Calculated properties

When HfZrTi2S4Se4 (space group #12) is calculated with LDA (remark: doubtful: it includes the strain energy of another functional's geometry), the HfTiS2Se2–ZrTiS2Se2 mixing energy (P-3m1 endmembers as reference) is 0.045 meV per atom.